Simulation summary

Mo(110) with adsorbed CH3CCC(CH3)O by rev-vdW-DF2 -> nearest-neighbour C_ads–Mo_surf distance 2.13 Å, nearest-neighbour O_ads–Mo_surf distance 2.17 Å, max. C-C bond length (adsorbate) 1.52 Å, adsorbate C–O bond length 1.44 Å